When Ge2Sb2Se3S2 (Cm) is calculated with PBE (remark: doubtful: it includes the strain energy of another functional's geometry), the ΔH_mix relative to Ge2Sb2Se5 (Cm) and Ge2Sb2S5 (Cm) is 8.834 meV/atom. We ran r2SCAN+rVV10 on Ge2Sb2SeS4 (Cm) (remark: doubtful: it includes the strain energy of another functional's geometry) and found that its ΔH_mix relative to Ge2Sb2Se5 (Cm) and Ge2Sb2S5 (Cm) is 6.877 meV/atom.